Simulation summary

According to DFT-PBEsol, FeN4 [P-1] (-3% biaxial strain in (001), no Poisson relaxation) has a DOS within ~0.2 eV of EF of 0.323 states/eV per atom, a spin polarization near the Fermi level of -44.70 %, a maximum local spin moment of 0.122 μB, an E_strain of 33.47 meV atom⁻¹ and a mean in-plane stress σ∥ (positive = tensile) of -26.45 GPa.
According to rMS-RPBEl, MoRuNiAl [F-43m] has a total magnetic moment per atom of 0.29 μB per atom.
At the QSGW level, ZrSiC2 [P3m1] ((0001) in-plane biaxial strain of +1.2%) shows a calculated minimum vertical band gap of 1.501 eV.
At the MS0 level, Zr3MoS4Se2Te2 [P1] shows a total magnetic moment per atom of 0.17 μB per atom.